DFT results

r2SCAN-L predicts that Hf2V2CN3 in No. 123 (remark: doubtful) has a net moment of 0.38 μB per atom.